We ran rSCAN on Ca2GeS3 (space group C2/c) and found that its harmonic mean of the directional hole effective masses is 0.795 m_e and its median energy of optical transitions is 5.137 eV.
When 1T-hafnium(IV) sulfide (space group #164) is calculated with GW (G0W0 from PBEsol), the calculated bandgap energy is 1.9 eV. Experiment gives it a band gap of 1.9 eV.
When La4Bi3Te (space group #47) is calculated with rVV10 (remark: doubtful: it includes the strain energy of another functional's geometry), the total energy with respect to the I4/mmm-ordered phase is 2.346 meV atom⁻¹.
We ran r2SCAN+D3(BJ) on ethenetetracarbonitrile (space group #14) (biaxially strained by +0.8% in the (010) plane) (remark: doubtful) and found that its harmonic mean of the directional hole effective masses is 2.107 m_e.
We ran PET-OMat-S (machine-learned potential) on gallium orthovanadate (space group #12) and found that its V/N is 12 Å^3/atom.
When WHfSSe2Te (space group P3m1) is calculated with rev-vdW-DF2, the calculated bandgap energy is 0.0 eV.
We ran evGW0@r2SCAN on NaLiSc2S4 (space group #156) (at a pressure of 8 GPa) and found that its calculated bandgap energy is 3.1 eV.
We ran WC on Ti2CrAg (space group #123) and found that its electronic density of states near the Fermi level (within about 0.2 eV) is 0.935 states/eV per atom and its mean Fermi velocity ⟨vF⟩ is 2.995 10⁵ m/s.
When Hf2NiCu3AlGa (space group #156) (biaxially strained by +2.25% in the (0001) plane) is calculated with r2SCAN meta-GGA, the cell parameter a is 4.232 Å, the length of lattice vector c is 15.60 Å, the mass density is 9.647 g/cm^3, the mean nearest-neighbour (NN) spacing is 2.533 Å, the shortest Ga nearest-neighbour distance is 2.509 Å and the first-shell Ga bond distance (max.) is 2.575 Å.
When Mn4Co3Ni (space group I4/mmm) is calculated with MEAM (force field) (remark: without LO-TO splitting), the highest optical phonon frequency at Γ is 264 cm⁻¹.
When LaMnIrP2 (space group F222) is calculated with SOGGA (remark: doubtful: it includes the strain energy of another functional's geometry), the ΔEf is -1.1 eV/atom.
When Mg8Pt4Pd2ZnCu (space group #10) is calculated with HSE06 hybrid DFT, the electronic density of states near the Fermi level (within about 0.4 eV) is 0.299 states/eV per atom.
We ran HSE06 hybrid DFT on PrRhSi (space group P4/nmm) and found that its calculated bandgap energy is 0.0 eV.
When Mo2S2SeTe (space group #156) (biaxially strained by -3% in the (0001) plane) is calculated with GW (G0W0 from PBE), the calculated lowest direct bandgap is 1.593 eV.
When Hg5CdS3Se3 (space group #156) is calculated with N12, the V/N is 27 Å^3/atom.
When Mg2Pd6B (space group #225) (-1.5% uniaxial strain parallel to [110]) is calculated with DFT (PBEsol), the V/N is 14 Å^3/atom.